{"formula": "decomposition of surface-bound O2 to 2 surface-bound oxygen atoms on Ir(111) already carrying 9.7 O per nm²", "case": "slab area 1.03 × 10⁻¹⁴ cm² per cell", "xc": "harmonic transition-state theory on r2SCAN+rVV10//rev-vdW-DF2", "remark": "the same calculation in rev-vdW-DF2 missed its lab check on clean surfaces' barriers; the layer rearranges into a higher form than its reference, and a lower one may exist; the barrier may be too high, as the path starts above the reactants' lowest state; the search may have missed a lower arrangement of the layer", "log10 of the forward rate constant in s⁻¹ (200 °C)": 9.1, "log10 of the forward rate constant in s⁻¹ (300 °C)": 9.8, "log10 of the forward rate constant in s⁻¹ (400 °C)": 10.2}